First-principles data

| Formula | Case | Functional | Remark | Result |
|---|---|---|---|---|
| V_O defect in amorphous InGaZnO4 with a low density of 5.53 g/cm³ | model 6 (168 atoms/cell), Fermi level at EC, reservoir ½O2 | DFT (r2SCAN) | a learned potential made the glass; not checked against measurements; corrected for the glass's own relaxation | lowest defect formation energy over all sites, charge state +2 2.22 eV |
| interstitial H in amorphous Ga-Zn oxide (Ga:Zn = 2:1) | 168-atom sample no. 3, Fermi level at the conduction band minimum, against ½H2 | HSE06 (relaxed in HSE06) | a learned potential made the glass; not checked against measurements | lowest defect formation energy over all sites, charge state +1 -0.48 eV; formation energy at the energetically preferred site for net charge -1, taking only the hydride form for the -1 state 0.25 eV |
| amorphous gallium zinc oxide (Ga:Zn = 1:1 in atomic ratio) with interstitial hydrogen | model 1 (162 atoms/cell), Fermi level at EC, reservoir ½H2 | DD-PBE0 | a learned potential made the glass; not checked against measurements; includes a lasting rearrangement of the glass | formation energy of a hydroxyl with two nearby trapped electrons at the most stable site in charge state -1 -0.48 eV |
| interstitial H in amorphous In-Ga-Zn oxide (In:Ga:Zn = 1:3:6) | 154-atom sample no. 8, Fermi level at the conduction band minimum, against ½H2 | HSE06 (relaxed in HSE06) | a learned potential made the glass; not checked against measurements | lowest defect formation energy over all sites, charge state +1 -0.83 eV; formation energy at the energetically preferred site for net charge -1, taking only the hydride form for the -1 state 0.43 eV |
| O vacancy in amorphous In–Ga–O with a cation ratio In:Ga of 1:2 | model 8 (180 atoms/cell), Fermi level at EC, reservoir ½O2 | DFT (r2SCAN) | a learned potential made the glass; not checked against measurements | lowest defect formation energy over all sites, charge state 0 2.77 eV |
| hydrogen interstitial defect in amorphous In-Ga-Zn oxide of metal composition In:Ga:Zn = 10:1:1 | model 1 (177 atoms/cell), Fermi level at EC, reservoir ½H2 | HISS | a learned potential made the glass; not checked against measurements | lowest defect formation energy over all sites, charge state +1 -1.60 eV; formation energy at the energetically preferred site for net charge -1, taking only the hydride form for the -1 state 0.50 eV |
| amorphous indium gallium oxide (In:Ga = 1:1 in atomic ratio) with interstitial hydrogen | model 2 (180 atoms/cell), Fermi level at EC, reservoir ½H2 | DD-PBE0 | a learned potential made the glass; not checked against measurements | lowest defect formation energy over all sites, charge state +1 -0.76 eV; formation energy at the energetically preferred site for net charge -1, taking only the hydride form for the -1 state 0.63 eV |
| amorphous gallium zinc oxide (Ga:Zn = 1:5 in atomic ratio) with interstitial hydrogen | model 6 (150 atoms/cell), Fermi level at EC, reservoir ½H2 | hybrid DFT (HSE06) | a learned potential made the glass; not checked against measurements | formation energy at the energetically preferred site for net charge -1, taking only the hydride form for the -1 state 0.67 eV |
| interstitial H in amorphous In-Zn oxide (In:Zn = 2:1) | 168-atom sample no. 7, Fermi level at the conduction band minimum, against ½H2 | HSE06 (relaxed in HSE06) | a learned potential made the glass; not checked against measurements; includes a lasting rearrangement of the glass | formation energy of a hydroxyl with two nearby trapped electrons at the most stable site in charge state -1 0.22 eV |
| hydrogen interstitial defect in amorphous In-Ga-Zn oxide of metal composition In:Ga:Zn = 2:1:1 | model 8 (171 atoms/cell), Fermi level at EC, reservoir ½H2 | DFT (r2SCAN) | a learned potential made the glass; not checked against measurements; the trap may ionise in a larger cell; includes a lasting rearrangement of the glass | formation energy of a hydroxyl with two nearby trapped electrons at the most stable site in charge state -1 0.12 eV |